monoclinic Pr2Te4O11 [C2/c, No. 15] by B3LYP (remark: 4f levels left out) => theoretical minimum vertical gap between the valence and conduction bands 5.23 eV